Simulation summary

Formula, Symmetry, System, Functional, Result
cubic YGaF6, Fm-3m, "v(Y) (q = 0), 32 atoms per supercell", PBEsol, total magnetization of the cell 3 Bohr magnetons; highest spin moment of any atom 0.387 Bohr magnetons
Sc2Pt4SiGe, Amm2, -, MS1, ΔEf -1.14 eV/atom
(10-10) trigonal IrPd2Te6 surface, P-31m, 12.3 Å thick film, HISS, work function 5.00 eV
(010) orthorhombic Ge3O4 surface, Pbam, 12.5 Å thick film, PBEsol, EA 4.12 eV
(001) monoclinic Rb2Te5 surface, C2/m, 10.2 Å thick film, r2SCAN+rVV10, VBM depth below vacuum 3.42 eV
rhombohedral Ti3Pd2Al2, R-3m, -, r2SCAN, DOS near EF (about ±0.4 eV) 0.520 states/eV per atom; spin polarization ratio near the Fermi energy 25.05 %; highest spin moment of any atom 1.291 Bohr magnetons
(0001) hexagonal GdCd3 surface, P63/mmc, 7.4 Å thick film, PBEsol, net magnetic moment μ 1.78 μB/atom
monoclinic TiPt2CuAl2, P2/m, -, PBEsol, ΔEf -0.50 eV/atom